MPB, on r2SCAN+rVV10 with the gap of HSE06 predicts that In5As3S3 (space group Pmm2) has a shortest wavelength at which a waveguide's dispersion is anomalous of 1552 nm.
MPB, on r2SCAN with the gap of HSE06 predicts that CaTiGeO₅ (space group C2/c) has a shortest wavelength at which a waveguide's dispersion is anomalous of 731 nm.
MPB, on r2SCAN+rVV10 with the gap of HSE06 predicts that wurtzite-stannite Cu₂CdSiSe₄ has a shortest wavelength at which a waveguide's dispersion is anomalous of 930 nm.
MPB, on r2SCAN with the gap of HSE06 predicts that orthorhombic BaSi₂ (space group Pnma) (remark: the shortest wavelength that was tried) has a shortest wavelength at which a waveguide's dispersion is anomalous of 1077 nm.
MPB, on r2SCAN with the gap of HSE06 predicts that GaAsS₃ (space group Cmc2₁) (remark: the shortest wavelength that was tried) has a shortest wavelength at which a waveguide's dispersion is anomalous of 1052 nm.
MPB, on r2SCAN with the gap of HSE06 gives BaY₂ZnO₅ (space group Pnma) a shortest wavelength at which a waveguide's dispersion is anomalous of 570 nm.
MPB, on r2SCAN+rVV10 with the gap of HSE06 predicts that Cu₂SiS₃ (space group Cmc2₁) has a shortest wavelength at which a waveguide's dispersion is anomalous of 734 nm.
MPB, on r2SCAN+rVV10 with the gap of HSE06 predicts that RuGa₂ (space group Fddd) (remark: the shortest wavelength that was tried) has a shortest wavelength at which a waveguide's dispersion is anomalous of 2326 nm.
MPB, on r2SCAN+rVV10 with the gap of HSE06 predicts that BaY₂Te₄ (space group Pnma) (remark: the shortest wavelength that was tried) has a shortest wavelength at which a waveguide's dispersion is anomalous of 979 nm.
MPB, on r2SCAN with the gap of HSE06 predicts that trirutile MgSb₂O₆ has a shortest wavelength at which a waveguide's dispersion is anomalous of 600 nm.
MPB, on r2SCAN with the gap of HSE06 predicts that SrCaSi (space group Pnma) has a shortest wavelength at which a waveguide's dispersion is anomalous of 1615 nm.
MPB, on r2SCAN with the gap of HSE06 gives TlNbB₂O₆ (space group Pna2₁) a shortest wavelength at which a waveguide's dispersion is anomalous of 713 nm.